DFT results

crystal & space group & functional & result \\
\hline
CaMgRh4 & F-43m & r2SCAN & CIELAB lightness L* 87; a* 1; CIELAB b* 6; CIE 1976 a,b chroma 6 \\
BaNiRhSb2 & I-4m2 & r2SCAN & plasma energy 4.05 eV; r.m.s. Fermi speed 4.50 ×10⁵ m/s; ρ0λ product 14.4 ×10⁻¹⁶ Ω m²; smallest intraband plasma frequency 3.63 eV; maximum plasma energy ħω_p 4.24 eV; ρλ product along the best axis 12.2 ×10⁻¹⁶ Ω m² \\
ScZr3Rh12 & P4/mmm & r2SCAN & average atomic basin volume of scandium from Bader analysis 9.3 Å3; average atomic basin volume of zirconium from Bader analysis 11.7 Å3; average atomic basin volume of rhodium from Bader analysis 16.4 Å3 \\
La4Sn2N & I4/mmm & r2SCAN & C_abs/V of a small sphere in water (400–700 nm) 17 μm²/μm³; C_abs/V of a small sphere in water (700–1350 nm) 7.4 μm²/μm³ \\
Rb2NaGaO3 & C2/m & r2SCAN + spin-orbit coupling & SOC-induced valence-band spin splitting 0.00 meV; α (VB spin splitting) 0.00 eV Å; conduction band spin-splitting energy 0.00 meV; k-linear conduction-band spin-splitting coefficient 0.00 eV Å \\
BaSc4Al5 & P4/mmm & r2SCAN & width of the photon-energy range with hyperbolic dispersion 0.00 eV; mean ε2 over 800–2500 nm (interband only, no Drude term) 28 \\
Cu2MgSn3S8 & R-3m & r2SCAN & ∂Eg/∂p 64.5 meV/GPa; calculated derivative of the band gap with respect to ln V -4.48 eV; calculated volume deformation potential of the minimum direct band gap -5.08 eV; bulk modulus under hydrostatic loading 69.5 GPa \\
Ti2VIr5 & Pbam & r2SCAN & calculated band gap 0.00 eV \\
KAgHgSe2 & C2/m & r2SCAN+rVV10 & energy spacing of the two uppermost valence bands 0.30 eV \\
Rb2CaZnAs2 & Ibam & HSE06 & calculated band gap 1.53 eV \\
hP16-tungsten triboride & - & r2SCAN & interband imaginary permittivity ε″ at 3 eV 21; interband imaginary permittivity ε″ at 5 eV 9.9 \\
ScZr4Ni5Sn5 & R3m & r2SCAN & CIELAB lightness L* 73; a* 4; CIELAB b* -3; CIE 1976 a,b chroma 5 \\